r2SCAN gives Sb substituting for Si at the (114)[1-10] symmetric tilt grain boundary in C11b WSi2 (substituting for Si 0.7 Å from the boundary plane, one solute atom per 0.82 nm²) (remark: not checked against measurements) a segregation energy relative to a substitutional site in bulk WSi2 (negative = favorable segregation) of -0.01 eV.